Simulation summary

Ti2CuGa [P4/mmm] by r2SCAN meta-GGA → net magnetization 0.00 μ_B/atom